First-principles data

The exchange of a solute Mg atom with a neighboring Au vacancy in cubic Au in Fm3̄m (hop length 2.92 Å, hop vector (0, 0.5, 0.5) in units of the lattice vectors a, b, c) was studied in r2SCAN meta-GGA (remark: not checked against measurements), where its migration energy Em equals 0.43 eV.
The hop of a host Y atom into an adjacent Y vacancy in orthorhombic YSi in Cmcm (hop length 3.69 Å, hop vector (-0.5, -0.22, -0.5) in units of the lattice vectors a, b, c) was studied in RPBE (remark: not checked against measurements), where its migration energy Em equals 2.03 eV.
The hop of a host Si atom into an adjacent Si vacancy in hexagonal NbSi₂ in P6₂22 (hop length 2.84 Å, hop vector (0.32, -0.37, 0) in units of the lattice vectors a, b, c) was studied in r2SCAN meta-GGA (remark: not checked against measurements), where its migration energy Em equals 0.49 eV.
The hop of a host Co atom into an adjacent Co vacancy in cubic CoSi₂ in Fm3̄m (hop length 3.76 Å, hop vector (0, 0.5, 0.5) in units of the lattice vectors a, b, c) was studied in r2SCAN meta-GGA (remark: not checked against measurements; the jump passes through an intermediate minimum), where its migration energy Em equals 2.78 eV.
Within DFT (PBEsol), the exchange of a solute Ge atom with a neighboring Ru vacancy in hexagonal Ru in P6₃/mmc (hop length 2.64 Å, hop vector (0.33, 0.67, 0.5) in units of the lattice vectors a, b, c) (remark: not checked against measurements) is found to have a migration energy Em of 0.59 eV.
Within r2SCAN meta-GGA, the hop of a host Y atom into an adjacent Y vacancy in hexagonal YAl₃ in P6₃/mmc (hop length 4.29 Å, hop vector (0.33, 0.67, 0.5) in units of the lattice vectors a, b, c) (remark: not checked against measurements; may depend on the cell's size) is found to have a migration energy Em of 4.59 eV.
Within r2SCAN meta-GGA, the exchange of a solute Co atom with a neighboring Rh vacancy in cubic Rh in Fm3̄m (hop length 2.69 Å, hop vector (0, 0.5, 0.5) in units of the lattice vectors a, b, c) (remark: not checked against measurements) is found to have a migration energy Em of 1.06 eV.
Within RPBE, the exchange of a solute V atom with a neighboring Nb vacancy in cubic Nb in Im3̄m (hop length 2.86 Å, hop vector (0.5, 0.5, 0.5) in units of the lattice vectors a, b, c) (remark: not checked against measurements; not relaxed in its magnetic state) is found to have a migration energy Em of 0.70 eV.
The exchange of a solute Ta atom with a neighboring Ir vacancy in cubic Ir in Fm3̄m (hop length 2.72 Å, hop vector (0, 0.5, 0.5) in units of the lattice vectors a, b, c) was studied in RPBE (remark: not checked against measurements), where its migration energy Em equals 2.20 eV.
Within DFT (PBEsol), the jump of one solute Ru atom into a neighboring Mo vacancy in Mo in Im-3m (2.73 Å jump with fractional vector 0.5, 0.5, 0.5) (remark: not checked against measurements) is found to have a migration energy Em of 1.03 eV.
The exchange of a solute In atom with a neighboring W vacancy in cubic W in Im3̄m (hop length 2.74 Å, hop vector (0.5, 0.5, 0.5) in units of the lattice vectors a, b, c) was studied in r2SCAN meta-GGA (remark: not checked against measurements), where its migration energy Em equals 0.52 eV.
The hop of a host Mo atom into an adjacent Mo vacancy in tetragonal MoSi₂ in I4/mmm (hop length 3.2 Å, hop vector (0, -1, 0) in units of the lattice vectors a, b, c) was studied in DFT (PBEsol) (remark: not checked against measurements), where its migration energy Em equals 6.33 eV.